formula; space group; case; theory; remark; mean atomic volume [A^3/atom]
tantalum ruthenium nitride Ta₂RuN₃; P6̄; -; PBEsol; -; 11.1
CsKNb2O6; Amm2; -; PBEsol; -; 13.8
μ-Nb₇Co₆; -; at 4 GPa; PBEsol; -; 13.6
Ge1 Sb2 Te4; I4̄m2; -; PBEsol; -; 30.5
intermetallic VMnCoPd; Pmmm; -; PBEsol; doubtful; 12.1
ordered W₀.₇₅Mo₀.₂₅O₃; I4mm; biaxial ε∥ = +1%, (110) plane; PBEsol; -; 14.1
hafnium titanium germanide HfTiGe; P6̄2m; +2% [112̄0] uniaxial strain; PET-MAD-S 1.6 (machine-learned potential); -; 17.8
ordered YSc₀.₅Al₀.₅N₂; Cmmm; -; PET-OMAD-S (machine-learned potential); -; 12.4
Mg2 N4 Si1 Ti1; Pmn2₁; biaxial ε∥ = +0.5%, (001) plane; PBEsol; -; 11.5
intermetallic MoPt₃Cu₂; P4/mmm; biaxial ε∥ = +1%, (001) plane; r2SCAN-L; -; 14.4
intermetallic Pd₄AuCuSn₂; Pmmm; biaxial ε∥ = -3%, (001) plane; r2SCAN; -; 15.9
intermetallic Mn₅Fe₂Pt₇; P4/mmm; -; r2SCAN; not the ground state; 14.8